Simulation summary

| crystal | space group | system | theory | remark | result |
|---|---|---|---|---|---|
| YCl | R-3m | sheet, 2 layers | GGA-PBE | - | work function φ 4.75 eV |
| 3C-germanium carbide | - | phosphorus incorporated on the germanium sublattice (P(Ge)), 1 out of 16 | GGA-PBEsol | doubtful | M_tot per cell 0.304 Bohr magnetons; largest atomic spin magnetic moment 0.005 Bohr magnetons |
| Al9Nb2Ti | C2/m, monoclinic | neutral titanium antisite on the niobium site (Ti(Nb)), 24-site supercell, all Δμ = 0 relative to the elemental phases | SevenNet-l3i5 (machine-learned potential) | - | formation energy E_f 0.00 eV |
| GaInSSe | - | neutral selenium-site vacancy (V(Se)) in a sheet, cell size N_atoms = 36 | r²SCAN | doubtful | ionization potential (IP) 5.66 eV |
| C | Fd-3m | neutral C vacancy, 54-atom cell | r²SCAN | - | mean radial displacement of the defect's first coordination shell (positive outward) 0.123 angstrom; greatest distance moved by any host atom 0.123 angstrom |
| 4H-silicon carbide | - | neutral carbon-site vacancy (V(C)) (site 1 of 2), cell size N_atoms = 72 | GGA-PBEsol | - | M_tot per cell 2 Bohr magnetons; largest atomic spin magnetic moment 0.093 Bohr magnetons |
| VNbTi2Ta4B8 | C2/m, monoclinic | - | vdW-DF-cx | - | density of states N(E) averaged over approximately E_F ± 0.4 eV 0.253 states/eV per atom |
| ordered Hf0.25Zr0.75O2 | Pmm2, orthorhombic | neutral zirconium-site vacancy (V(Zr)) (site 1 of 2), 24-site supercell, all Δμ = 0 relative to the elemental phases | revTPSS | doubtful: it includes the strain energy of another functional's geometry | formation energy E_f 16.95 eV |
| strontium chloride(100) surface | Pnnm, orthorhombic | 13.2 Å slab | r²SCAN | - | electron affinity 2.08 eV |
| TiSi | - | (100) film, about 11 Å thick, with Zr for the outermost Ti | r²SCAN | - | work function φ 3.38 eV |
| Ag3Li(10-11) surface | P63/mmc, hexagonal | 10.1 Å slab | r²SCAN | - | surface energy 0.91 J/m2 |
| dhcp palladium | P63/mmc, hexagonal | - | r²SCAN | doubtful | density of states N(E) averaged over approximately E_F ± 0.4 eV 1.594 states/eV per atom |
| ZrCo2Si2(100) surface | I4/mmm, tetragonal | 3.7 Å slab | GGA-PBEsol | - | density of states N(E) averaged over approximately E_F ± 0.2 eV 0.896 states/eV per atom |
| Al3BN4 | P-42m, tetragonal | neutral aluminum-site vacancy (V(Al)) (site 2 of 2), 32-atom supercell at +2.4% (001) epitaxial strain | GGA-PBEsol | - | M_tot per cell 3 Bohr magnetons; largest atomic spin magnetic moment 0.419 Bohr magnetons |
| NiPdTe4(010) surface | C2/m, monoclinic | 6.0 Å slab | GGA-PBE | - | mean nearest-neighbour (NN) spacing 2.551 angstrom; film thickness measured between the outermost atomic centers 4.064 angstrom; min. internuclear distance 2.479 angstrom |
| In2NP(11-20) surface | P3m1, trigonal | 3.8 Å slab | LDA | doubtful: it includes the strain energy of another functional's geometry | surface energy 0.56 J/m2 |